When CsLaHg2Zn2 [P-3m1] is calculated with r²SCAN, the ρ is 7.18 g/cm³, the cohesive energy per atom is 1.71 eV/atom and the electronic density of states at the Fermi level N(E_F) is 0.781 per eV per atom.

When silver aluminium sulfide [Ibam] is calculated with r2SCAN+D4, the magnetization M is 0.00 Bohr magnetons per atom.

We ran r²SCAN on HgZn4Cl6 [P-4m2] and found that its ΔH_f is -1.05 eV/atom.

We ran r²SCAN on TcMgB4 [Immm] and found that its mean atomic volume is 8.7 A^3/atom.

When WNa3N3 [Cc] is calculated with r²SCAN, the static dielectric constant κ is 9.4.

We ran r2SCAN+rVV10 on Hg3I2Br [I4/mmm] and found that its ρ is 7.72 g/cm³, its energy relative to the most stable decomposition products is 5 meV per atom and its cohesive energy per atom is 1.46 eV/atom.

We ran r2SCAN+rVV10 on SnNa5Sb4 [P4/m] and found that its ρ is 4.72 g/cm³, its energy relative to the most stable decomposition products is 54 meV per atom, its cohesive energy per atom is 2.41 eV/atom and its electronic density of states at the Fermi level N(E_F) is 0.30 per eV per atom.

When Ni2RhH3 [I4/mmm] is calculated with r²SCAN, the ρ is 8.91 g/cm³, the cohesive energy per atom is 3.60 eV/atom and the electronic density of states at the Fermi level N(E_F) is 0.63 per eV per atom.